According to HSE06 on r2SCAN geometries, a Ga atom (bonded to 4 O at 1.81 to 1.90 Å) in amorphous InGaZnO4 (cooled at 3 K/ps) (defect-free, quenched sample 4) (remark: such values missed their lab check; a learned potential made the glass; the sign means little, as η is near 1) has a quadrupole coupling C_Q of ⁷¹Ga of -26.3 MHz.
At the LAK on r2SCAN geometries level, a Ga atom (bonded to 4 O; 3.77 Å from the defect) at interstitial H (charge -1; as H on metal; nearest metals Ga at 1.6 Å, Ga at 2.5 Å, Ga at 2.6 Å, Ga at 2.8 Å and Ga at 3.7 Å) in amorphous Ga2O3 (remark: such values missed their lab check; a learned potential made the glass; usually not the lowest form at this charge; includes a lasting rearrangement of the glass) shows a quadrupole coupling C_Q of ⁷¹Ga of -12.8 MHz.
According to HSE06 on r2SCAN geometries, a Ga atom (bonded to 5 O at 1.82 to 2.26 Å) in amorphous In-Ga-Zn oxide (In:Ga:Zn = 1:3:2) (defect-free, quenched sample 3) (remark: such values missed their lab check; a learned potential made the glass) has a quadrupole coupling C_Q of ⁷¹Ga of 29.9 MHz.
According to LAK on r2SCAN geometries, a Ga atom (bonded to 4 O at 1.85 to 1.90 Å) (the lower in coupling of 2 such) in In-Ga-Zn oxide (amorphous, 2:2:1 metal atomic ratio) (pristine, quenched model 7) (remark: such values missed their lab check; a learned potential made the glass) has a quadrupole coupling C_Q of ⁷¹Ga of 11.3 MHz.